{"compound": "α-cristobalite SiO2(101) with 4.9 single silanols per nm²", "system": "band of the bend of OH bonded to Hf and Si (mixed with the Si-O stretch of OH bonded to Si; one mode per cell) at the reacting site before the step O-Hf(OMe)3* + H2S → O-Hf(OMe)2(SH)* + MeOH (earlier: Hf(OMe)4 monomer binds at O-H and loses OMe as MeOH), 1.6 nm² cell", "method": "r2SCAN+rVV10", "remark": "not checked against measurements", "integrated IR absorption intensity per cell, polarised along the surface normal [km/mol]": 86}
{"compound": "clean Si(001)-2×1", "system": "band of the wag of GeH2 bonded to Ge (mixed with the rock of GeH2 bonded to Ge; the lower in wavenumber of 2 such; one mode per cell) at the reacting site after the step Ge2H6(g) → Ge2H5* + H* (at the two atoms of one dimer (bare Si and bare Ge)), 2.4 nm² cell", "method": "PBEsol", "remark": "not checked against measurements; the product may have lower forms; rough, from few k-points", "IR intensity per cell summed over both in-plane directions [km/mol]": 190}
{"compound": "hydroxylated m-HfO2(-111) with 2.3 terminal and 2.3 bridging OH groups per nm²", "system": "band of the bend of OH bonded to Hf (one mode per cell) at the reacting site before the step OH* + MeSO3H → O3SMe* + H2O, simulation cell of 1.3 nm²", "method": "PBEsol", "remark": "not checked against measurements; rough, from few k-points", "IR intensity per cell summed over both in-plane directions [km/mol]": 86}